Formula & Symmetry & Case & Functional & Remark & ΔE$_f$ [eV] \\
\hline
Al$_3$CuZr$_3$Si$_2$ & P31m, no. 157 & neutral Si-on-Al antisite, 54-atom simulation cell, with respect to the elemental phases & r2SCAN+SOC & doubtful: it includes the strain energy of another functional's geometry & 0.69 \\
Zn8S3Se2Te3 & Pm & neutral Te vacancy (site 2 of 3), 32-atom cell, from the pure elements & DFT-HSE06 & doubtful: it includes the strain energy of another functional's geometry & 2.86 \\
Zr$_3$Te$_2$ & I4/mmm, no. 139 & neutral vacant Zr site (13-fold site), Zr-rich environment, 25 atoms per supercell & r2SCAN+D3(BJ) & - & 2.81 \\
AlMo$_4$W$_2$Ti & R-3m, no. 166 & neutral W-on-Ti antisite, 32-atom simulation cell, with respect to the elemental phases & DFT-r2SCAN & - & 0.18 \\